NaBaSrO6I (R3) by MACE-MPA-0 (machine-learned potential) -> volume per atom 18.5 Å^3/atom